{"compound": "m-HfO2", "system": "fluorine dopant on an oxygen site paired with a vacancy on the oxygen sublattice, charge 0, spin 1/2, on the O site with 4 Hf at a mean 2.20 Å and the O site with 3 Hf at a mean 2.08 Å, about C1 symmetry, nucleus: O with 4 Hf at 2.11 to 2.25 Å, 3.92 Å from the atom with the most spin", "method": "DD-PBE0 on HSE06 geometries", "¹⁷O isotropic hyperfine coupling constant [MHz]": -5.81, "b(¹⁷O) in A∥ = a + 2b [MHz]": -3.54, "e²qQ/h for ¹⁷O [MHz]": -1.39, "net unpaired spin inside the atomic Voronoi polyhedron [electrons]": 0.049}
{"compound": "alpha-quartz SiO2", "space_group": "P3221", "system": "Hf on Si's site next to a vacancy of O, charge -1, spin 1/2, about C1 symmetry, nucleus: O with 2 Si at 1.61 to 1.62 Å, 3.5 Å from the atom with the most spin", "method": "DFT-HSE06", "remark": "a lower, rearranged state exists", "¹⁷O isotropic hyperfine coupling constant [MHz]": -17.1, "b(¹⁷O) in A∥ = a + 2b [MHz]": -1.05, "e²qQ/h for ¹⁷O [MHz]": -5.38, "EFG asymmetry (V_xx − V_yy)/V_zz": 0.25, "net unpaired spin inside the atomic Voronoi polyhedron [electrons]": 0.036, "site-projected net spin of s character (PAW sphere) [electrons]": 0.002}